{"formula": "Cd7 S5 Se1 Te1", "sg": "No. 160", "xc": "HSE06 hybrid DFT", "remark": "doubtful: it includes the strain energy of another functional's geometry", "formation energy per atom [eV/atom]": -0.58}
{"formula": "Al2 K1 Li1 S4", "sg": "No. 82", "xc": "PET-MAD-S 1.6 (machine-learned potential)", "formation energy per atom [eV/atom]": -1.44}
{"formula": "As5 Ga3 In4 N2", "sg": "No. 160", "xc": "DFT (PBEsol)", "formation energy per atom [eV/atom]": 0.09}
{"formula": "Rh2PtCoAl4", "sg": "R-3m", "xc": "r2SCAN meta-GGA", "formation energy per atom [eV/atom]": -0.97}